At the PET-OMAD-S (machine-learned potential) level, LiNaPb2Cl6 in R3, #146 (R3 ordering, 12% unlike pairs) shows an energy relative to the R3 ordering with 100% unlike pairs of 27.33 meV/atom.
According to DFT (r2SCAN), KScIn2Br6 in R3, #146 (R3 ordering, 70% unlike pairs) (remark: doubtful: a label or description may not fit the structure that was computed) has an energy relative to the R3 ordering with 100% unlike pairs of 1.414 meV/atom.
At the SOGGA level, Mg2ScWO6 in R3, #146 (R3 ordering, 25% unlike pairs) (remark: doubtful: it includes the strain energy of another functional's geometry) shows an energy relative to the R3 ordering with 100% unlike pairs of -2.308 meV/atom.